Task: estimate the HSE06 on r²SCAN geometries result for a Zn atom (bonded to 5 O at 2.01 to 2.20 Å) in amorphous In-Zn oxide (In:Zn = 2:1) (defect-free, quenched sample 2) (remark: such values missed their lab check; a learned potential made the glass).
Answer: QCC C_Q for Zn-67 -7.3 MHz

Q: What does ωB97M-V without VV10//ωB97X-D3(BJ) give for gaseous YHEt2 (name: diethylhydridoyttrium)?
A: The dipole moment is 3.02 D.

Task: estimate the PBE0-D3(BJ)//ωB97X-D3(BJ) result for the gas-phase dissociative ionization e⁻ + MeCpH → C6H7 (SMILES [CH2]C1=CC=CC1) + H⁺ + 2 e⁻ (parent molecule: 1-methylcyclopentadiene).
Answer: thermochemical onset at 0 K 16.92 eV

Q: What does DFT-PBEsol give for a 2-atom molybdenum cluster adsorbed on θ-TaN(0001) whose next N sites are all filled by NH (most stable flat-lying geometry) (remark: an idealized termination)?
A: The minimum intra-cluster Mo-Mo bond length is 2.36 Å, the d_min(N_surf) is 1.97 Å, the cluster net charge from Bader analysis is 1.44 e, the ms of the cluster (Hirshfeld, net) is 1.0 μ_B and the E_adh, frozen free-cluster reference (positive = bound) is 4.69 eV.

Task: estimate the PBE0-D3(BJ) result for the gas-phase reaction HfBr4 → HfBr3 + Br.
Answer: length of the Hf-Br bond to the dissociating ligand before dissociation 2.449 Å, sum of Wiberg-Mayer bond orders to the leaving ligand 1.13, relaxed force constant of the cleaved bond, before cleavage 223 N/m, q_Bader(leaving ligand) in the reactant -0.57 e and vertical bond dissociation energy, electronic energy only 474 kJ mol⁻¹

Task: estimate the PBEsol ΔSCF on r²SCAN+rVV10 geometries result for a C atom (in C8H8O2Ru; bonded to H, 2 C and Ru; one of 4 alike) of reacted tricarbonyl(1,3-cyclohexadiene)ruthenium (split into C8H8O2Ru (on Ru) and CO (on Ru)) on bare Ru(0001) (coverage 0.99 per nm²) (remark: not checked against measurements; other products may be lower; a charge-transfer final state, so the main line may lie higher).
Answer: core-level C 1s binding-energy shift (relative to C bonded to H, 2 C and Ru in gaseous Ru(chd)(CO)3, 1.43, 1.51 and 2.22 Å from its heavy neighbours, after adding the adsorbate-free surface's work function) -1.00 eV

Task: estimate the harmonic transition-state theory on optB88-vdW//rev-vdW-DF2 result for the elementary step CH3C(O)CC(CH)O* + O* → CH2C(O)CC(CH)O* + OH* on Ir(211) (remark: the same calculation in rev-vdW-DF2 missed its lab check on barriers).
Answer: log10 of the forward rate constant in s⁻¹ at 200 °C, per site at unit coverages 0.0, log10 of the forward rate constant in s⁻¹ at 300 °C, per site at unit coverages 2.2, log10 of the forward rate constant in s⁻¹ at 400 °C, per site at unit coverages 3.7 and log10 of the reverse rate constant in s⁻¹ at 300 °C, per site at unit coverages 1.4

Task: estimate the DD-r²SCAN result for hydrogen in an interstitial position (H(i)) in sinoite (disilicon dinitride oxide) (total magnetic moment 1 μB for q = 0 and 0 μB for q = -1) (remark: one charge is never the lowest (negative U)).
Answer: mass-weighted atomic displacement between the relaxed 0 and -1 charge states 3.51 amu^½ Å and largest atom displacement on changing charge state, 0/-1 1.43 Å

Q: What does optB88-vdW//rev-vdW-DF2 give for the surface reaction CH3CCHC(CH2)O_ads → CH2CCHC(CH2)O_ads + H_ads on single-crystal Mo(110) (remark: the same calculation in rev-vdW-DF2 missed its lab check)?
A: The activation energy from the adsorbed reactant is 0.56 eV.

Q: What does r²SCAN+rVV10//rev-vdW-DF2 give for CF3C(O)CC(CF3)O adsorbed on Cu(111) (remark: the same calculation in rev-vdW-DF2 missed its lab check)?
A: The ΔEf [H2O(g)/CH4(g)/HF(g)/H2(g) reference] is 10.29 eV.

Q: What does DFT-r2SCAN give for the Al_Hf defect in a TiN(111)/orthorhombic Hf0.5Zr0.5O2/TiN(111) capacitor (interface 2, orthorhombic Hf0.5Zr0.5O2 side, 7.7 Å from the electrode's outermost atomic plane, site with 7 bonds to O, sheet density 6.3×10¹³ cm⁻²) (remark: one site in one model)?
A: The electron transfer to the electrode from the defect (QTAIM/Bader), number of electrons is 0.00, the Bader charge of the Al atom is 2.59 e and the distance from the Al atom to its nearest bonded neighbour, O is 1.85 Å.

Task: estimate the DFT (LDA) result for polar orthorhombic (Pca21) Hf0.5Zr0.5O2 with Er on 6.25% of the cation sites and compensating vacancies on 1.56% of the O sites ((001) film at +2% biaxial strain, one quasi-random Hf15Zr15Er2O63 cell, single domain, axis 1 the long one and 3 along the polarization as counted from fluorite) (remark: not checked against measurements).
Answer: C44 82 GPa, C55 74 GPa and C66 104 GPa

Task: estimate the ωB97M-V without VV10//ωB97X-D3(BJ) result for gaseous MnI3 (name: manganese triiodide) (remark: spin-contaminated).
Answer: dipole moment 2.15 D

Q: What does scalar-relativistic r²SCAN give for the helium–yttrium neutral-atom pair in isolation (lowest-energy spin-unrestricted solution found)?
A: The net number of unpaired electrons at 0.7 Å is 3, the net number of unpaired electrons at 0.8 Å is 3, the net number of unpaired electrons at 0.9 Å is 3 and the net number of unpaired electrons at 1 Å is 1.

Q: What does LAK on r²SCAN geometries give for a Ga atom (bonded to 4 O; 3.14 Å from the defect) at an O vacancy (charge 0; the missing O was bonded to 2 Ga and 1 Zn; nearest metals Ga at 1.3 Å, Zn at 1.9 Å, Ga at 2.5 Å, Ga at 3.1 Å and Zn at 3.4 Å) in amorphous InGaZnO4 (a-InGaZnO4) (remark: such values missed their lab check; a learned potential made the glass; the sign means little, as η is near 1)?
A: The C_Q(⁷¹Ga) is 17.5 MHz.

Task: estimate the DFT-PBEsol result for t-phase ZrO2 (P42/nmc) with 18.8% Cr (cation-site basis) and 4.69% compensating O vacancies (O-site basis) (cell and ions relaxed to zero stress, single Zr26Cr6O61 SQS cell) (remark: not checked against measurements; the tetragonal cell is distorted, and is tetragonal only on average).
Answer: pseudocubic short-axis length 5.026 Å, middle pseudocubic lattice parameter 5.063 Å and longest pseudocubic lattice parameter 5.092 Å

Q: What does PBEsol on HSE06 geometries give for a phosphorus-on-nitrogen substitution (PN) in alpha-gallium nitride (charge +1, spin 1/2, about C1 symmetry, nucleus: Ga with 4 N at 1.92 to 1.97 Å, 4.98 Å from the atom with the most spin) (remark: the isotropic part lacks core polarization)?
A: The Fermi contact term for ⁶⁹Ga is -11.2 MHz and the axial hyperfine coupling constant b of ⁶⁹Ga (with A∥ = a + 2b) is 3.51 MHz.

Task: estimate the HISS result for a regular O atom near the interface of amorphous HfO2 on amorphous In2O3 (0.5 Å into the amorphous In2O3 from interface 2, total charge +1, reaction: O-H → H on another O, sought towards the channel's middle) (remark: one path at one site in one model; not checked against measurements).
Answer: forward reaction barrier 0.48 eV

Task: estimate the r²SCAN on HSE06 geometries result for a chromium-on-hafnium substitution (CrHf) in baddeleyite-type hafnium oxide (charge +2, spin 1, about C1 symmetry, nucleus: O with 3 Hf at 2.15 to 2.20 Å and 1 O at 2.38 Å, 2.96 Å from the atom with the most spin) (remark: a lower, rearranged state exists).
Answer: ¹⁷O quadrupole coupling constant -11.0 MHz and atomic spin population (Voronoi partitioning) 0.700 electrons

Q: What does transition-state theory on r²SCAN+rVV10 give for the reaction N-H* + Ru(C6H6)(chd) → N-Ru(C6H6)(chd·H)* (Ru(C6H6)(chd) = (benzene)(1,3-cyclohexadiene)ruthenium) at a full inhibitor layer of acetylacetone (enol) (bound by Hacac + NH2* → C5H7O2* + NH3; 3.4 per nm²) on amorphous Si3N4 with 4.3×10¹⁴ cm⁻² NH2 and 4.3×10¹⁴ cm⁻² NH (surface cell area 1.16 nm², p = 10 Pa) (remark: not checked against measurements; from a constrained structure, not a true saddle; its edge-sharing tetrahedra may be unusually reactive; one patch of a glass that a learned potential made; the slab has a lower form; with estimated vibrations)?
A: The log10 of the pre-exponential factor for the reaction from the adsorbed state in s⁻¹ at 250 °C is 13.3 and the common logarithm of the forward reaction rate coefficient (per second, from the adsorbed state) at 250 °C is -44.7.

Q: What does ωB97M-V//PBE0-D3(BJ) give for the gas-phase reaction TiCl(OMe)3 → Ti(OMe)3 + Cl?
A: The BDE at 298 K is 406.3 kJ mol⁻¹, the reaction Gibbs free energy at 298 K and 1 bar is 355 kJ mol⁻¹, the reaction Gibbs free energy at 500 K and 1 bar is 319 kJ mol⁻¹ and the reaction Gibbs free energy at 700 K and 1 bar is 283 kJ mol⁻¹.

Task: estimate the DFT (LDA) result for wurtzite AlN with 8.33% Gd on the cation sublattice ((0001) layer biaxially strained by -3%, one Al44Gd4N48 quasirandom cell, no configurational averaging) (remark: the same calculation in r2SCAN+rVV10 missed its lab check).
Answer: squared thickness-mode coupling factor k_t² 3.7 %

Task: estimate the DFT-HSE06 result for O vacancy in the vicinity of the a-SiO2/a-Al2O3 interface (interface 1, depth 4.7 Å into a-SiO2, 2 silicon neighbors) (remark: one site in one model; a lower state of another sort isn't counted; this method missed its lab check).
Answer: effective correlation energy U for defect charge q = +1 -2.85 eV

Task: estimate the DFT-r2SCAN result for cleavage fracture on (100) planes in cubic IrAl in Pm-3m (stepped cut, 4.23 × 4.23 Å cell) (remark: not checked against measurements).
Answer: work of cleavage into two relaxed surfaces with the energetically most favourable structure found at the r2SCAN level 4.90 J m-2

Q: What does ωB97M-V//r²SCAN+rVV10 give for CO2 adsorbed on Si(110), with one H on each top Si atom (coverage 0.80 per nm², intact) (remark: not checked against measurements)?
A: The E_ads (negative for stable adsorption) is -0.16 eV.

Q: What does r²SCAN + a Boltzmann size-effect model give for tetragonal LuPd2Si2 in I4/mmm ((111)-oriented single crystal, current in the (111) plane at 90° to [1-10], completely diffuse boundary scattering at the surfaces) (remark: not checked against measurements; its bulk resistivity comes from a calculation that missed its lab check)?
A: The line resistivity at 295 K (5 nm CD, aspect ratio 1) is 23.0 uOhm cm, the line resistivity at 295 K (10 nm CD, aspect ratio 1) is 16.5 uOhm cm and the line resistivity at 295 K (20 nm CD, aspect ratio 1) is 13.3 uOhm cm.

Task: estimate the LAK on r²SCAN geometries result for β-Ga2O3 (C2/m) with Sc on 8.33% of the Ga sites (3.2×10²¹ cm⁻³) (periodic array of neutral dopants, site beside 6 O, at the undoped r2SCAN lattice, no spin-orbit coupling) (remark: not checked against measurements).
Answer: number of delocalized host-band carriers per dopant atom 0.00

Task: estimate the PBE0-D3(BJ)//ωB97X-D3(BJ) result for the gas-phase dissociation Hf(OEt)4 → Hf(OEt)3 + OEt (remark: not checked against measurements; a structure keeps a stray imaginary mode).
Answer: bond cleavage energy at 0 K 4.85 eV

Task: estimate the ωB97M(2)//PBE0-D3(BJ) result for the gas-phase reaction SnMe3(SiH3) → SnMe2(SiH3) + Me.
Answer: BDE at 298 K 290.2 kJ mol⁻¹

Task: estimate the CCSD(T)//ωB97X-D3(BJ) result for the gas-phase dissociative ionization e⁻ + GeMe2 → GeMe⁺ + CH3 + 2 e⁻ (remark: not checked against measurements; a structure keeps a stray imaginary mode).
Answer: thermochemical onset at 0 K 9.74 eV

Task: estimate the r²SCAN+rVV10 result for isolated Sb atom on substrate-free 1H-MoS2 single layer with two side-by-side through-thickness S divacancies (landing site, 77 atoms in the sheet supercell).
Answer: top filled electronic level, measured from the vacuum level on the side where the atom sits -5.89 eV and lowest unoccupied molecular orbital (LUMO) energy with respect to the vacuum on the atom's side of the sheet -5.53 eV

Task: estimate the ωB97M-V//r²SCAN+rVV10 result for the reaction In* + 3 F* + 3 SiI4(g) → In vacancy + InI3(g) + 3 SiFI3(g) at a top In atom (originally bonded to 6 F) on InF3(01-12) (1.17 nm² cell) (remark: r2SCAN+rVV10 missed its lab check on which materials etch).
Answer: energy of the overall reaction per atom removed 0.24 eV